First-principles data

## transition structure for formation of SiI2(CH2CH3)2 and ZnH(C2H5) via gas-phase ligand exchange of SiHI2CH2CH3 with Zn(C2H5)2, singlet pathway
ωB97X-D3(BJ) results
Zn-H distance (forming bond): 1.73 Å
Zn-H Mayer bond order (forming bond): 0.40